Simulation summary

amorphous InGaZnO4 of low density (5.53 g/cm³), Zn atom (bonded to 4 O; 2.37 Å from the defect) at interstitial H (charge -1; as a hydroxyl; nearest metals Zn at 2.4 Å, Zn at 2.4 Å, Ga at 2.5 Å, In at 2.9 Å and Ga at 2.9 Å) by LAK on r2SCAN geometries (remark: such values missed their lab check; a learned potential made the glass; metals trap two of the electrons, and in HSE06 such forms are almost never as stable as charge +1; includes a lasting rearrangement of the glass) → C_Q(⁶⁷Zn) -15.1 MHz